Computed values

compound; space group; theory; result
CsKCuBr4; P21/m; r2SCAN+rVV10; net magnetization 0.00 μB per atom
tetragonal TaNi₇P₂; I4/mmm, tetragonal; r2SCAN; "energy width ΔE of the hyperbolic window 0.00 eV; average interband dielectric loss factor ε″ over the 800–2500 nm band 33"